According to revTPSS, SrCaCu2Se4 in P4/mmm, No. 123 has a density of states within about 0.2 eV of the Fermi level of 0.299 states/eV per atom.
At the GGA-PBEsol level, AgAl in P-6m2, No. 187 (under biaxial strain of +2% in the (0001) plane, other dimensions fixed) shows a density of states within about 0.2 eV of the Fermi level of 0.262 states/eV per atom, a mean Fermi velocity of 9.780 10⁵ m/s, an energy relative to the unstrained cell of 8.508 meV/atom and a mean in-plane stress, positive in tension of 3.901 GPa.
According to GGA-PBE, Bi2MnFeO6 in R3 has a density of states within about 0.2 eV of the Fermi level of 0.384 states/eV per atom, a spin polarisation near the Fermi level of -100 % and a largest spin moment on one atom of 3.689 μB.
According to GGA-PBEsol, AuCu2Sn in P-6m2, No. 187 has a density of states within about 0.2 eV of the Fermi level of 0.425 states/eV per atom and a mean Fermi velocity of 9.539 10⁵ m/s.
At the GGA-PBEsol level, Ta2Nb2VN5 in Imm2, No. 44 (pressure: 4 GPa) shows a density of states within about 0.2 eV of the Fermi level of 0.429 states/eV per atom.
At the GGA-PBE level, Co2NiGe in Fm-3m shows a density of states within about 0.2 eV of the Fermi level of 1.155 states/eV per atom, a mean Fermi velocity of 2.439 10⁵ m/s, a spin polarisation near the Fermi level of -57.13 % and a largest spin moment on one atom of 1.160 μB.
According to PBEsol+SOC, NiIr in Pm-3m, No. 221 (pressure: 1.5 GPa) has a density of states within about 0.2 eV of the Fermi level of 1.183 states/eV per atom and a mean Fermi velocity of 3.636 10⁵ m/s.
According to GGA-PBE, PtNiCu2Al4 in Pmmm (-1% biaxial strain in the (001) plane) has a density of states within about 0.2 eV of the Fermi level of 0.244 states/eV per atom, an energy relative to the unstrained cell of 1.333 meV/atom and a mean in-plane stress, positive in tension of -1.548 GPa.